Computed values

compound  space group  case  theory  remark  result
In3GeN  Pm-3m  at a pressure of 12 GPa  MS-B86bl  -  density of states within about 0.2 eV of the Fermi energy 0.200 states/eV per atom
Ga2Co2Ge  P-3m1  -  BLYP  doubtful: it includes the strain energy of another functional's geometry  ΔEf -0.05 eV/atom